| Crystal | Space group | Method | Calculated difference between the minimum direct gap and the fundamental gap with the optimally tuned hybrid functional [eV] |
|---|---|---|---|
| Ga2GeSe | No. 122 | an optimally tuned hybrid (PBE-based, with a spin-orbit correction) | 0.00 |